β-Si3N4 (P63/m), Pb on Si's site, neutral, 1e20 defects/cm³, averaged over directions by r2SCAN + T-matrix and Boltzmann transport (remark: this method missed its lab check; this method makes the pure crystal's conductivity far too high) => 1/κ<sub>defective</sub> − 1/κ<sub>pristine</sub> at 300 K 14 m K/kW